Simulation summary

According to r²SCAN+rVV10, buckhornite (AuBiPb2Te2S3) has a Te-5p N(E_F) per eV per Te atom of 0.23 and a S-3p N(E_F) per eV per S atom of 0.007.

According to r²SCAN+U+rVV10, IrNiCl6 (No. 163) has a Ni-3d N(E_F) per eV per Ni atom of 0.067, an Ir-5d N(E_F) per eV per Ir atom of 2.55 and a Cl-3p N(E_F) per eV per Cl atom of 0.40.

At the r²SCAN level, D019 Ni3Zr (No. 194) shows a Zr-4d N(E_F) per eV per Zr atom of 0.16 and a Ni-3d N(E_F) per eV per Ni atom of 0.28.

According to r²SCAN, ZrNi4Ga (F-43m) has a Zr-4d N(E_F) per eV per Zr atom of 0.45, a Ni-3d N(E_F) per eV per Ni atom of 0.79, a Ga-4s N(E_F) per eV per Ga atom of 0.040 and a Ga-4p N(E_F) per eV per Ga atom of 0.56.

According to r²SCAN, GaMnCoSe4 (No. 91) has a Co-3d N(E_F) per eV per Co atom of 0.26, a Mn-3d N(E_F) per eV per Mn atom of 0.12, a Ga-4s N(E_F) per eV per Ga atom of 0.010, a Ga-4p N(E_F) per eV per Ga atom of 0.039 and a Se-4p N(E_F) per eV per Se atom of 0.13.

At the r²SCAN level, Al3Ag5 (No. 1) shows an Ag-4d N(E_F) per eV per Ag atom of 0.041 and an Al-3p N(E_F) per eV per Al atom of 0.30.

At the r²SCAN level, GaAgCoLa2 (No. 11) shows a La-5d N(E_F) per eV per La atom of 0.87, a La-4f N(E_F) per eV per La atom of 0.099, a Co-3d N(E_F) per eV per Co atom of 0.56, an Ag-4d N(E_F) per eV per Ag atom of 0.060, a Ga-4s N(E_F) per eV per Ga atom of 0.030 and a Ga-4p N(E_F) per eV per Ga atom of 0.76.

At the r²SCAN level, Co3Ir (Pmmm) shows a Co-3d N(E_F) per eV per Co atom of 0.68 and an Ir-5d N(E_F) per eV per Ir atom of 0.57.

At the r²SCAN level, ordered Sr0.5Ca0.5Ag2In (No. 166) shows a Sr-4d N(E_F) per eV per Sr atom of 0.48, a Ca-3d N(E_F) per eV per Ca atom of 0.38, an Ag-4d N(E_F) per eV per Ag atom of 0.051, an In-5s N(E_F) per eV per In atom of 0.042 and an In-5p N(E_F) per eV per In atom of 0.76.

At the r²SCAN level, SnGa3Pt4La2 (No. 115) shows a Sn-5p N(E_F) per eV per Sn atom of 0.29.

According to r²SCAN, Sn3NiMg (No. 12) has a Ni-3d N(E_F) per eV per Ni atom of 0.34, a Sn-5s N(E_F) per eV per Sn atom of 0.071 and a Sn-5p N(E_F) per eV per Sn atom of 0.36.

According to r²SCAN, MoWVNb (No. 216) has a Nb-4d N(E_F) per eV per Nb atom of 0.61, a V-3d N(E_F) per eV per V atom of 1.00, a W-5d N(E_F) per eV per W atom of 0.38 and a Mo-4d N(E_F) per eV per Mo atom of 0.42.

According to r²SCAN, IrO2F (No. 9) has an Ir-5d N(E_F) per eV per Ir atom of 0.28, an O-2p N(E_F) per eV per O atom of 0.13 and a F-2p N(E_F) per eV per F atom of 0.025.

At the r²SCAN level, GaPd3Ba (No. 8) shows a Ba-5d N(E_F) per eV per Ba atom of 0.33, a Pd-4d N(E_F) per eV per Pd atom of 0.18, a Ga-4s N(E_F) per eV per Ga atom of 0.048 and a Ga-4p N(E_F) per eV per Ga atom of 0.55.

At the r²SCAN level, Ga7CuLa2 (No. 99) shows a La-5d N(E_F) per eV per La atom of 0.29, a La-4f N(E_F) per eV per La atom of 0.097, a Cu-3d N(E_F) per eV per Cu atom of 0.088, a Ga-4s N(E_F) per eV per Ga atom of 0.041 and a Ga-4p N(E_F) per eV per Ga atom of 0.16.

At the r²SCAN level, Ga2Ni5Ti (No. 139) shows a Ti-3d N(E_F) per eV per Ti atom of 0.26, a Ni-3d N(E_F) per eV per Ni atom of 0.26, a Ga-4s N(E_F) per eV per Ga atom of 0.018 and a Ga-4p N(E_F) per eV per Ga atom of 0.20.